Simulation summary

m-HfO2, Y_Hf-N_O complex, charge +3, spin 1/2, on the O site with 3 Hf at a mean 2.08 Å, about C1 symmetry, nucleus: Hf with 7 O at 2.03 to 2.49 Å, 3.41 Å from the atom with the most spin
functional: r2SCAN on HSE06 geometries
N↑ − N↓ in the atom's Voronoi cell: 0.007 electrons

diamond cubic Si (space group Fd-3m), Sb on Si's site next to Te on Si's site, charge 0, spin 1/2, about C3v symmetry, nucleus: Si with 3 Si at 2.33 to 2.34 Å and 1 Te at 2.57 Å, with the most spin, mean of 3 alike
functional: hybrid DFT (HSE06)
remark: the cell is far too small for this state
N↑ − N↓ in the atom's Voronoi cell: 0.090 electrons
PAW-sphere s spin population of the atom: 0.002 electrons
p-orbital spin population in the atom's PAW sphere: 0.030 electrons

sinoite (Si2N2O), P_Si-P_Si complex, charge +1, spin 1/2, about C1 symmetry, nucleus: Si with 1 O at 1.61 Å and 3 N at 1.71 to 1.75 Å, 3.01 Å from the atom with the most spin
functional: hybrid DFT (HSE06)
remark: this charge is never the stable one
N↑ − N↓ in the atom's Voronoi cell: 0.009 electrons
PAW-sphere s spin population of the atom: 0.002 electrons
p-orbital spin population in the atom's PAW sphere: 0.004 electrons
d-projected spin magnetization within the atom's PAW sphere: 0.002 electrons

cubic GaAs, point defect Ta_Ga, charge 0, spin 1, about Td symmetry, nucleus: Ta with 4 As at 2.52 Å, part of the defect and with the most spin
functional: DD-PBE0 on HSE06 geometries
N↑ − N↓ in the atom's Voronoi cell: 1.413 electrons

HfSiO4 (space group No. 141), point defect Co_Hf, charge 0, spin 5/2, about Cs symmetry, nucleus: Si with 4 O at 1.58 to 1.66 Å, 3.3 Å from the atom with the most spin
functional: PBEsol on HSE06 geometries
N↑ − N↓ in the atom's Voronoi cell: -0.002 electrons

beta-SiC, point defect Si_C, 3C polytype, charge +1, spin 1/2, about Cs symmetry, nucleus: C with 4 Si at 1.88 to 1.89 Å, 3.12 Å from the atom with the most spin
functional: r2SCAN on HSE06 geometries
N↑ − N↓ in the atom's Voronoi cell: 0.036 electrons

zincblende InP (space group No. 216), point defect Ge_P, charge 0, spin 1/2, about C1 symmetry, nucleus: P with 4 In at 2.56 to 2.59 Å, 4.11 Å from the atom with the most spin
functional: hybrid DFT (HSE06)
remark: sensitive to the k-mesh
N↑ − N↓ in the atom's Voronoi cell: 0.071 electrons
PAW-sphere s spin population of the atom: 0.003 electrons
p-orbital spin population in the atom's PAW sphere: 0.041 electrons

A-type La2O3, H_i-Hf_La complex, charge -1, spin 1/2, about Cs symmetry, nucleus: La with 7 O at 2.39 to 2.93 Å, with the most spin, mean of 2 alike
functional: DD-PBE0 on HSE06 geometries
remark: a lower, rearranged state exists; the cell is far too small for this state
N↑ − N↓ in the atom's Voronoi cell: 0.117 electrons

wurtzite AlN, point defect Mo_Al, charge 0, spin 1/2, about Cs symmetry, nucleus: Mo with 5 N at 1.98 to 2.63 Å, part of the defect and with the most spin
functional: DD-PBE0 on HSE06 geometries
remark: the ground state is unsure
N↑ − N↓ in the atom's Voronoi cell: 0.791 electrons

zircon-type ZrSiO4, La_Zr-F_O complex, charge +1, spin 1/2, about C1 symmetry, nucleus: Si with 4 O at 1.60 to 1.65 Å, 1.65 Å from the atom with the most spin
functional: r2SCAN on HSE06 geometries
remark: the defect's images may have set the spin's place
N↑ − N↓ in the atom's Voronoi cell: -0.009 electrons

c-BN, point defect Co_B, charge 0, spin 1, about Cs symmetry, nucleus: Co with 4 N at 1.77 to 1.79 Å, part of the defect and with the most spin
functional: r2SCAN on HSE06 geometries
N↑ − N↓ in the atom's Voronoi cell: 1.529 electrons

C (space group No. 227), point defect W_C, charge 0, spin 1, about Td symmetry, nucleus: C with 4 C at 1.52 to 1.54 Å, 5.07 Å from the atom with the most spin, mean of 12 alike
functional: r2SCAN on HSE06 geometries
N↑ − N↓ in the atom's Voronoi cell: 0.001 electrons

monoclinic ZrO2 (space group P21/c), Cl on O's site next to Y on Zr's site, charge -1, spin 1/2, on the O site with 3 Zr at a mean 2.09 Å, about C1 symmetry, nucleus: Zr with 6 O at 2.09 to 2.29 Å and 1 Cl at 2.46 Å, with the most spin
functional: r2SCAN on HSE06 geometries
N↑ − N↓ in the atom's Voronoi cell: 0.358 electrons

zinc-blende GaP (space group F-43m), Hg on Ga's site, charge 0, spin 1/2, about Cs symmetry, nucleus: P with 4 Ga at 2.36 Å, 7.84 Å from the atom with the most spin, mean of 2 alike
functional: DD-PBE0 on HSE06 geometries
remark: probably depends on the cell's size; sensitive to the k-mesh
N↑ − N↓ in the atom's Voronoi cell: 0.021 electrons

β-Si3N4 (space group No. 176), Ti_Si-Al_Si complex, charge 0, spin 1/2, about C1 symmetry, nucleus: Ti with 4 N at 1.83 to 1.89 Å, part of the defect, 4.48 Å from the atom with the most spin
functional: r2SCAN on HSE06 geometries
N↑ − N↓ in the atom's Voronoi cell: -0.002 electrons

HfZrO4 (space group No. 7), H_i-Ga_Hf complex, polar orthorhombic phase, Hf and Zr in alternate (001) planes, charge -1, spin 1/2, about C1 symmetry, nucleus: O with 1 Ga at 1.99 Å, 2 Zr at 2.17 to 2.21 Å and 1 Hf at 2.23 Å, 1.99 Å from the atom with the most spin
functional: r2SCAN on HSE06 geometries
remark: this charge is never the stable one
N↑ − N↓ in the atom's Voronoi cell: 0.061 electrons